DFT results

DFT (r2SCAN) predicts that L12 MnPt₃ has a mean surface energy of the equilibrium shape of 1.91 J/m², a share of the equilibrium shape on its main form of face of 56 %, a flatness of the equilibrium shape of 1, an elongation of the equilibrium shape of 1, a sphericity of the equilibrium shape of 0.94 and a formation energy of a 5 nm particle of -0.287 eV per atom.

the study of adsorption in HSE06+D4 (starting from r2SCAN+rVV10's structures) gives the (110) face of chalcopyrite cadmium silicon phosphide an adsorption energy of O by HSE06+D4 of 0.26 eV, an adsorption energy of S by HSE06+D4 of -0.34 eV and an adsorption energy of O less that of S by HSE06+D4 of 0.597 eV.

hybrid DFT (HSE06) gives rhombohedral Sb₂SnTe₄ in R3m, #160 a calculated band gap of 0.0 eV.

DFT (r2SCAN) gives Si at an interstitial site (Siᵢ) in orthorhombic BNZr₂ in Cmcm, #63 a change of the cell's net moment with one Si atom added of 0.00 μB.